First-principles data

Formula & Space group & System & Theory & Remark & E$_{vac}$ − E$_{CBM}$ [eV] \\
\hline
Cu$_3$V$_2$O$_9$(O$_2$) & C2/m, monoclinic & (100) face, outermost layer 2 O, subsurface 4 Cu, from the bulk band edges & HSE06 & - & 5.06 \\
CrF$_5$(010) & Pbcm, orthorhombic & outermost layer a half layer of F, subsurface F, from the bulk band edges & HSE06 & - & 7.97 \\
Rb2S3 & Cmc21 & (010) surface, ending in Rb over Rb and 2 S, from the bulk band edges & HSE06 & - & 1.10 \\
BaZn(BO$_3$)F(11$\bar{2}$0) & P$\bar{6}$, hexagonal & outermost layer O, subsurface BaZnBF, from the bulk band edges & r2SCAN & - & 2.40 \\
columbite CoNb$_2$O$_6$(100) & - & outermost layer a half layer of Co, subsurface O, from the bulk band edges & r2SCAN+U & - & 2.56 \\
CaNiP₂O₇(100) slab & #2 & O-terminated, with O beneath, from the bulk band edges & r2SCAN+U & - & 4.00 \\
chalcopyrite AgInS$_2$(101) & I$\bar{4}$2d, tetragonal & outermost layer S, subsurface In, from the bulk band edges & r2SCAN & - & 5.15 \\
SrCuAs & P63/mmc & (0001) surface, ending in half a plane of Sr over CuAs, from the bulk band edges & HSE06 & The ionisation energy lies outside the usual range, so it may be wrong & 1.03 \\
La$_3$VO$_5$(OH)$_3$(12$\bar{1}$) & P2$_1$/m, monoclinic & outermost layer H (out of VOH), subsurface O, H, O$_2$H, O, VO (out of VOH) and La, from the bulk band edges & HSE06 & - & 1.25 \\
CsTbS$_2$(0001) & R$\bar{3}$m, rhombohedral & outermost layer a half layer of Cs, subsurface S, from the bulk band edges & HSE06 & 4f levels left out & -0.69 \\
alpha-NbO2 & I41/a & (100) surface, ending in O over O and Nb, from the bulk band edges & r2SCAN & - & 3.77 \\
TmP$_5$(010) & P2$_1$/m, monoclinic & outermost layer P, subsurface P and P, from the bulk band edges & HSE06 & 4f levels left out & 4.94 \\
Cu6Zn3Sn3Se4S8 & Cm & (010) surface, ending in Zn3Sn3Se4S2 over Cu6S6, from the bulk band edges & r2SCAN & - & 5.16 \\
SrGeWO$_6$(11$\bar{2}$0) & P312, trigonal & outermost layer a half layer of O, subsurface a half layer of O and O, from the bulk band edges & r2SCAN & - & 5.26 \\
SrCu$_3$O$_4$(111) & Cmmm, orthorhombic & outermost layer O, subsurface Cu, O and SrCu, from the bulk band edges & r2SCAN & - & 3.95 \\
NASICON-type CdZr$_4$(PO$_4$)$_6$(0001) & - & outermost layer Zr, subsurface 3 O, from the bulk band edges & r2SCAN & - & 3.00 \\
Sr2TmTaO6 & P21/c & (001) surface, ending in 2 O over TmTa, from the bulk band edges & r2SCAN & 4f levels left out & 1.59 \\
NaYTiO4 & Pbcm & (011) surface, ending in 2 O over Na2Y2Ti2O4, from the bulk band edges & HSE06 & - & 1.80 \\
tarapacaite (K$_2$CrO$_4$) & - & (010) face, outermost layer O, subsurface K$_2$CrO$_2$, from the bulk band edges & HSE06 & - & 3.08 \\
Ba$_4$InNbO$_8$(111) & Cmmm, orthorhombic & outermost layer O, subsurface 2 Ba, from the bulk band edges & r2SCAN & - & 0.38 \\
MgHg3Te4 & P-43m & (210) surface, ending in Hg (out of MgHg) over half a plane of Te, half a plane of Hg and 2 Te, from the bulk band edges & HSE06 & - & 4.58 \\
LaInPO(0001) & R$\bar{3}$m, rhombohedral & outermost layer O, subsurface La, from the bulk band edges & HSE06 & - & 1.25 \\
Nd$_4$Ni$_3$O$_8$(101) & I4/mmm, tetragonal & outermost layer NiO, subsurface O, from the bulk band edges & r2SCAN+U & 4f levels left out & 3.32 \\
MnInO3 & P63cm & (21-30) surface, ending in Mn0.5O (out of MnInO3) over half a plane of O, Mn0.5InO (out of MnInO), half a plane of O and MnInO3, from the bulk band edges & r2SCAN+U & - & 4.42 \\
GaAl7O12 & R-3 & (10-11) surface, ending in 4 O over 4 Al, from the bulk band edges & r2SCAN & - & 0.93 \\
pyrite-type MgTe$_2$(100) & - & outermost layer Te, subsurface Mg, from the bulk band edges & HSE06 & - & 3.70 \\
LiYSiO$_4$(001) & P2$_1$/c, monoclinic & outermost layer O, subsurface O and Li, from the bulk band edges & HSE06 & - & 1.70 \\
CuBSeS(012) & I2$_1$2$_1$2$_1$, orthorhombic & outermost layer S, subsurface Cu$_2$B$_2$Se$_2$, from the bulk band edges & r2SCAN & - & 3.43 \\
α-Mg$_2$SiO$_4$(110) & - & outermost layer 2 O, subsurface SiO, from the bulk band edges & r2SCAN & - & 2.71 \\
CuAlGeSe$_4$(001) & I$\bar{4}$, tetragonal & outermost layer a half layer of Al, subsurface 2 Se, from the bulk band edges & HSE06 & - & 4.14 \\
Ca2CrSbO6 & P21/c & (001) surface, ending in 2 O over CrSb, from the bulk band edges & r2SCAN+U & - & 3.34 \\
Ni$_2$V$_2$O$_7$(010) & C2/m, monoclinic & outermost layer Ni, subsurface 2 O, from the bulk band edges & HSE06 & - & 4.59 \\